We ran hybrid DFT (HSE06) on a Si dangling bond (backed by two N and one O) with P in place of the Si near the interface of SiO2 on Si3N4 (depth in a-Si$_3$N$_4$ = 0.7 Å, relative to interface 2) (remark: one site in one model; this method missed its lab check) and found that its P$\bar{3}$1 isotropic hyperfine constant (A$_{iso}$) on the maximum-spin atom, charge state +1 is 2135.9 MHz.